We ran HSE06 hybrid DFT on BaAs2P (C2/m) (carriers: holes) and found that its HSE06 hole effective mass along the lightest direction is 0.15 m_e, its largest eigenvalue of the HSE06 hole effective mass tensor is 6.04 m_e, its m*_DOS,h (HSE06) is 0.58 m_e, its assured HSE06 hole DOS effective mass is 0.58 m_e, its HSE06 hole complexity factor is 2.8 and its assured hole Fermi surface complexity factor (HSE06) is 2.8.